formula, functional, remark, "minimum activation energy over directions, referenced to bulk diffusion [eV]", "segregation-corrected activation energy difference, Q_gb + E_seg − Q_bulk (easiest direction) [eV]"
Al diffusion along the Σ7 (21-30)[0001] symmetric tilt grain boundary in hcp Ru, PBEsol, the same calculation in r2SCAN missed its lab check; may depend on the cell's width, -2.43, -3.28